Task: estimate the rev-vdW-DF2//r²SCAN+rVV10 result for the removal of one surface atom as SiCl(g) on H-terminated Si(111) (one H per top Si atom) with 5.2 H per nm² replaced by Cl (lateral cell area of 1.15 nm²) (remark: not checked against measurements; an upper bound).
Answer: removal energy (at the easiest site found, with any ligands taken from the surface) 5.73 eV

Q: What does HSE06-D3(BJ)//r²SCAN+rVV10 give for the ligand transfer Cl* + H(Me2amd) → Me2amd* + HCl (Me2amd = N,N'-dimethylacetamidinate), which hands Me2amd to a top Cu atom (originally bonded to 3 Cl) on (110) surface of CuCl (lateral cell area of 1.60 nm²) (remark: not checked against measurements; the product has a lower form; the whole slab distorted, so it may not be the real surface)?
A: The reaction energy (from the separated reactants to the separated products) is 0.77 eV and the desorption energy of the gaseous product is 0.36 eV.

Q: What does CCSD(T)//ωB97X-D3(BJ) give for the gas-phase ion-pair dissociation e⁻ + RhBr(CO)2 → Rh(CO)2⁺ + Br⁻ + e⁻ (remark: not checked against measurements; a ground state's spin is unsure)?
A: The thermochemical threshold energy at 0 K is 7.77 eV.

Task: estimate the detailed balance with unit sticking on optB88-vdW//rev-vdW-DF2 result for AlH(CH3)Cl on the Al-terminated (001) surface of θ-phase CuAl2 (remark: the same calculation in rev-vdW-DF2 missed its lab check on binding energies).
Answer: log10 of the desorption rate constant in s⁻¹ (200 °C) -0.7, log10 of the desorption rate constant in s⁻¹ (300 °C) 2.5 and log10 of the desorption rate constant in s⁻¹ (400 °C) 4.6

Q: What does ωB97M-V with measured sublimation enthalpies and rev-vdW-DF2's formation energy of the solid give for the reaction IrH(PF3)4(g) + SiH2Cl2(g) → IrSi(s) + 4 PF3(g) + 1/2 H2(g) + 2 HCl(g) (remark: this method missed its lab check)?
A: The reaction enthalpy at 298 K is 2.49 eV.

Task: estimate the LAK on r²SCAN geometries result for a Ga atom (with a share of the trapped electrons; neighbours O at 1.84 and 1.86 Å; nearest metal In at 2.76 Å; 2.09 Å from the defect) at an O vacancy holding one H (charge -1; as H on metal; the missing O was bonded to 1 In and 2 Ga; nearest metals Ga at 1.9 Å, Ga at 2.1 Å, In at 2.2 Å, In at 3.5 Å and Ga at 3.7 Å) in amorphous ternary oxide containing indium and gallium in a mole ratio of 1 to 1 (remark: such values missed their lab check; a learned potential made the glass; metals trap two of the electrons, and in HSE06 such forms are almost never as stable as charge +1).
Answer: quadrupole coupling C_Q of ⁷¹Ga 54.0 MHz and field-gradient asymmetry η 0.35

Q: What does rev-vdW-DF2//r²SCAN+rVV10 give for the reaction O(surface) + 2 HF(g) → 2 F(surface) + H2O(g) on rearranged form of amorphous Al2O3 with F, after replacing 2.7 O per nm² by 2 F each (1.11 nm² cell) (remark: not checked against measurements; one patch of a glass that a learned potential made)?
A: The mean reaction energy (from zero up to this coverage) is -1.47 eV and the mean reaction energy (from 1.8 per nm² up to this coverage) is -1.63 eV.

Task: estimate the scalar-relativistic PBE0 result for an isolated pair of neutral H and Nb atoms (lowest electronic state found, classical scattering by the repulsive part of the potential, by centre-of-mass energy) (remark: not checked against measurements).
Answer: momentum-transfer cross section (at 100 eV) 1.10 Å², momentum-transfer cross section (at 300 eV) 0.507 Å², momentum-transfer cross section (at 1000 eV) 0.168 Å² and momentum-transfer cross section (at 3000 eV) 0.0531 Å²